| Crystal | Space group | Case | Theory | Remark | Result |
|---|---|---|---|---|---|
| AuCuSn₂ | #146 | - | GGA-PBEsol | - | DOS within ~0.4 eV of E_F 0.346 states/eV per atom |
| RhTe2 | Pa-3 | neutral Rh-on-Te antisite, 24-atom cell | r²SCAN | - | DOS within ~0.4 eV of E_F 0.628 states/eV per atom |
| TaMoN₂ | #156 | oxygen incorporated on the nitrogen sublattice (site 2 of 4), on 1 of 16 sublattice sites | GGA-PBEsol | - | DOS within ~0.4 eV of E_F 0.335 states/eV per atom |
| AlBSb₂ | #160 | silicon incorporated on the boron sublattice, on 1 of 7 sublattice sites | r²SCAN | - | DOS within ~0.4 eV of E_F 0.159 states/eV per atom |
| Tl3Zn | Imm2 | - | LDA | - | DOS within ~0.4 eV of E_F 0.431 states/eV per atom; ħω_p (directional average) 6.882 eV; ρ × λ (directional average) 11.63 10⁻¹⁶ Ω m² |
| Sr₄Bi₃ | #220 | neutral bismuth vacancy, 28-site supercell | GGA-PBEsol | doubtful | DOS within ~0.4 eV of E_F 0.203 states/eV per atom |
| IrCuAl₂ | #186 | - | GGA-PBEsol | - | DOS within ~0.4 eV of E_F 0.411 states/eV per atom |
| SnGe | #51 | - | GGA-PBE | - | DOS within ~0.4 eV of E_F 0.136 states/eV per atom |
| NbMoS2Se2 | P3m1 | neutral F interstitial, under -0.8% of biaxial strain in the (0001) plane, 24-atom cell | GGA-PBE | - | DOS within ~0.4 eV of E_F 0.209 states/eV per atom |
| Ge₃C | #186 | neutral copper at an interstitial site, 32-site supercell | PBE+D3 | - | DOS within ~0.4 eV of E_F 0.205 states/eV per atom |
| Mo₂CuAl₅ | #123 | neutral antisite copper on the molybdenum sublattice (next to 12 Al), 32-site supercell | PW91 | - | DOS within ~0.4 eV of E_F 0.227 states/eV per atom |
| WMoN₂ | #194 | carbon incorporated on the nitrogen sublattice, on 1 of 16 sublattice sites | GGA-PBEsol | - | DOS within ~0.4 eV of E_F 0.354 states/eV per atom |
| YB6 | Pm-3m | La substituting for Y, 1 in 4 | LDA | - | DOS within ~0.4 eV of E_F 0.119 states/eV per atom |
| NbSnS₄ | #10 | neutral sulfur vacancy (next to 2 Nb and 1 Sn), 24-site supercell | r2SCAN+D3(BJ)-ATM | - | DOS within ~0.4 eV of E_F 0.306 states/eV per atom |
| Ir₂PtNiSi₄ | #6 | neutral silicon vacancy (site 4 of 4), 32-site supercell | GGA-PBE | - | DOS within ~0.4 eV of E_F 0.315 states/eV per atom |
| antiperovskite Sc₃AlC | #221 | - | GGA-PBE | - | DOS within ~0.4 eV of E_F 0.354 states/eV per atom |